{"formula": "layered hexagonal phase of GaN containing magnesium at 16.7% and germanium at 16.7% of the cation sites, constrained to stay flat", "case": "stress-free, one quasi-random Ga32Mg8Ge8N48 cell", "xc": "HSE06 on r2SCAN+rVV10 geometries", "remark": "not checked against measurements", "energy relative to the wurtzite-type (B4) structure [meV per formula unit]": 414.6}
{"formula": "Mg+Zr co-substituted AlN in the zinc blende structure (cation site fractions: Mg 12.5%, Zr 12.5%)", "case": "stress-free, one quasi-random Al36Mg6Zr6N48 cell", "xc": "HSE06 on r2SCAN+rVV10 geometries", "remark": "not checked against measurements", "energy relative to the wurtzite-type (B4) structure [meV per formula unit]": 42.1}
{"formula": "rock salt AlN with Li on 12.5% of the cation sites and Hf on 25% of the cation sites", "case": "stress-free, one quasi-random Al30Hf12Li6N48 cell", "xc": "r2SCAN+rVV10", "remark": "this method missed its lab check", "energy relative to the wurtzite-type (B4) structure [meV per formula unit]": 67.5}
{"formula": "layered hexagonal (held flat) Zn0.67Mg0.33O with Ca on 16.7% of the cation sites", "case": "stress-free, one quasi-random Zn24Mg16Ca8O48 cell", "xc": "r2SCAN+rVV10", "remark": "not checked against measurements", "energy relative to the wurtzite-type (B4) structure [meV per formula unit]": 13.2}
{"formula": "Mg-doped zincblende GaN (18.8% cation substitution) with charge-compensating vacancies on 6.25% of the N sites", "case": "stress-free, one quasi-random Ga39Mg9N45 cell", "xc": "DFT (PBEsol)", "remark": "not checked against measurements", "energy relative to the wurtzite-type (B4) structure [meV per formula unit]": 35.8}
{"formula": "neodymium-doped AlN, rocksalt phase, doping level 4.17% of cation sites", "case": "stress-free, one quasi-random Al46Nd2N48 cell", "xc": "HSE06 on r2SCAN+rVV10 geometries", "remark": "the same calculation in r2SCAN+rVV10 missed its lab check", "energy relative to the wurtzite-type (B4) structure [meV per formula unit]": 389.0}
{"formula": "layered hexagonal phase of GaN containing lithium at 2.08% and titanium at 4.17% of the cation sites, constrained to stay flat", "case": "stress-free, one quasi-random Ga45Ti2LiN48 cell", "xc": "DFT-LDA", "remark": "not checked against measurements", "energy relative to the wurtzite-type (B4) structure [meV per formula unit]": 412.0}
{"formula": "zinc blende Al0.75Sc0.25N with Be on 8.33% of the cation sites and O on 8.33% of the anion sites", "case": "stress-free, one quasi-random Al32Sc12Be4N44O4 cell", "xc": "DFT-LDA", "remark": "not checked against measurements", "energy relative to the wurtzite-type (B4) structure [meV per formula unit]": 91.5}
{"formula": "Li/Ti co-doped rocksalt GaN with 4.17% Li and 8.33% Ti on the cation sites", "case": "stress-free, one quasi-random Ga42Ti4Li2N48 cell", "xc": "r2SCAN meta-GGA", "remark": "the same calculation in r2SCAN+rVV10 missed its lab check", "energy relative to the wurtzite-type (B4) structure [meV per formula unit]": 747.5}
{"formula": "planar-constrained hexagonal h-ZnS with 50% of the cations replaced by Mg", "case": "stress-free, one quasi-random Zn24Mg24S48 cell", "xc": "HSE06 on r2SCAN+rVV10 geometries", "remark": "not checked against measurements", "energy relative to the wurtzite-type (B4) structure [meV per formula unit]": 205.1}
{"formula": "B3-type Zn0.67Mg0.33O with Sr at 16.7% cation-site occupancy", "case": "stress-free, one quasi-random Zn24Mg16Sr8O48 cell", "xc": "r2SCAN+rVV10", "remark": "not checked against measurements", "energy relative to the wurtzite-type (B4) structure [meV per formula unit]": 32.1}
{"formula": "iron-doped GaN, rocksalt phase, doping level 8.33% of cation sites", "case": "stress-free, one quasi-random Ga44Fe4N48 cell", "xc": "r2SCAN meta-GGA", "remark": "the same calculation in r2SCAN+rVV10 missed its lab check; an electronic state is unsure", "energy relative to the wurtzite-type (B4) structure [meV per formula unit]": 879.1}
{"formula": "Li+Si co-substituted AlN in the zinc blende structure (cation site fractions: Li 12.5%, Si 25%)", "case": "stress-free, one quasi-random Al30Si12Li6N48 cell", "xc": "r2SCAN meta-GGA", "remark": "not checked against measurements", "energy relative to the wurtzite-type (B4) structure [meV per formula unit]": 80.7}
{"formula": "Ga/Lu co-doped rocksalt AlN with 16.7% Ga and 16.7% Lu on the cation sites", "case": "stress-free, one quasi-random Al32Ga8Lu8N48 cell", "xc": "r2SCAN+rVV10", "remark": "this method missed its lab check", "energy relative to the wurtzite-type (B4) structure [meV per formula unit]": 362.3}
{"formula": "B3-type GaN with Cr at 4.17% cation-site occupancy", "case": "stress-free, one quasi-random Ga46Cr2N48 cell", "xc": "DFT-LDA", "remark": "not checked against measurements", "energy relative to the wurtzite-type (B4) structure [meV per formula unit]": 7.6}
{"formula": "layered hexagonal (held flat) ZnO with Y on 4.17% of the cation sites and compensating vacancies on 2.08% of the cation sites", "case": "stress-free, one quasi-random Zn45Y2O48 cell", "xc": "r2SCAN+rVV10", "remark": "not checked against measurements", "energy relative to the wurtzite-type (B4) structure [meV per formula unit]": 110.8}
{"formula": "zinc blende AlN with Sr on 4.17% of the cation sites and Ge on 4.17% of the cation sites", "case": "stress-free, one quasi-random Al44Sr2Ge2N48 cell", "xc": "HSE06 on r2SCAN+rVV10 geometries", "remark": "not checked against measurements", "energy relative to the wurtzite-type (B4) structure [meV per formula unit]": 68.6}
{"formula": "rock-salt Zn0.67Mg0.33O with 4.17% La substitution and 2.08% compensating cation vacancies (both per cation site)", "case": "stress-free, one quasi-random Zn29Mg16La2O48 cell", "xc": "r2SCAN+rVV10", "remark": "this method missed its lab check", "energy relative to the wurtzite-type (B4) structure [meV per formula unit]": 36.4}
{"formula": "Mg+Sn co-substituted AlN in the zinc blende structure (cation site fractions: Mg 25%, Sn 25%)", "case": "stress-free, one quasi-random Al24Mg12Sn12N48 cell", "xc": "HSE06 on r2SCAN+rVV10 geometries", "remark": "not checked against measurements", "energy relative to the wurtzite-type (B4) structure [meV per formula unit]": 32.7}
{"formula": "P-substituted zinc blende AlN (4.17% of anion sites)", "case": "stress-free, Al48P2N46 cell", "xc": "r2SCAN+rVV10", "remark": "not checked against measurements", "energy relative to the wurtzite-type (B4) structure [meV per formula unit]": 53.0}
{"formula": "Ca+Sn co-substituted GaN in the zinc blende structure (cation site fractions: Ca 25%, Sn 25%)", "case": "stress-free, one quasi-random Ga24Ca12Sn12N48 cell", "xc": "DFT (PBEsol)", "remark": "not checked against measurements", "energy relative to the wurtzite-type (B4) structure [meV per formula unit]": 50.8}
{"formula": "h-BN-like ZnO with 2.08% Ge and 2.08% compensating vacancies on the cation sublattice, constrained to be planar", "case": "stress-free, one quasi-random Zn46GeO48 cell", "xc": "r2SCAN meta-GGA", "remark": "not checked against measurements", "energy relative to the wurtzite-type (B4) structure [meV per formula unit]": 103.5}
{"formula": "rock salt Al0.75Sc0.25N with C on 2.08% of the anion sites and O on 2.08% of the anion sites", "case": "stress-free, one quasi-random Al36Sc12CN46O cell", "xc": "DFT (PBEsol)", "remark": "the same calculation in r2SCAN+rVV10 missed its lab check", "energy relative to the wurtzite-type (B4) structure [meV per formula unit]": 83.5}
{"formula": "layered hexagonal (held flat) BeO with Zn on 50% of the cation sites", "case": "stress-free, one quasi-random Be24Zn24O48 cell", "xc": "r2SCAN meta-GGA", "remark": "not checked against measurements", "energy relative to the wurtzite-type (B4) structure [meV per formula unit]": 236.2}
{"formula": "rock salt Al0.75Sc0.25N with Be on 2.08% of the cation sites and O on 2.08% of the anion sites", "case": "stress-free, one quasi-random Al35Sc12BeN47O cell", "xc": "r2SCAN+rVV10", "remark": "this method missed its lab check", "energy relative to the wurtzite-type (B4) structure [meV per formula unit]": 165.2}
{"formula": "Be/Ge co-doped rocksalt AlN with 16.7% Be and 16.7% Ge on the cation sites", "case": "stress-free, one quasi-random Al32Be8Ge8N48 cell", "xc": "HSE06 on r2SCAN+rVV10 geometries", "remark": "the same calculation in r2SCAN+rVV10 missed its lab check", "energy relative to the wurtzite-type (B4) structure [meV per formula unit]": 493.6}
{"formula": "layered hexagonal phase of AlN containing beryllium at 12.5% and zirconium at 12.5% of the cation sites, constrained to stay flat", "case": "stress-free, one quasi-random Al36Be6Zr6N48 cell", "xc": "r2SCAN meta-GGA", "remark": "not checked against measurements", "energy relative to the wurtzite-type (B4) structure [meV per formula unit]": 180.2}
{"formula": "Mg-doped zincblende AlN (6.25% cation substitution) with charge-compensating vacancies on 2.08% of the N sites", "case": "stress-free, one quasi-random Al45Mg3N47 cell", "xc": "DFT-LDA", "remark": "not checked against measurements", "energy relative to the wurtzite-type (B4) structure [meV per formula unit]": 42.1}
{"formula": "layered hexagonal (held flat) AlN with Ca on 4.17% of the cation sites and Ge on 4.17% of the cation sites", "case": "stress-free, one quasi-random Al44Ca2Ge2N48 cell", "xc": "DFT (PBEsol)", "remark": "not checked against measurements", "energy relative to the wurtzite-type (B4) structure [meV per formula unit]": 204.1}
{"formula": "As-substituted zinc blende AlN (4.17% of anion sites)", "case": "stress-free, Al48N46As2 cell", "xc": "DFT-LDA", "remark": "not checked against measurements", "energy relative to the wurtzite-type (B4) structure [meV per formula unit]": 52.0}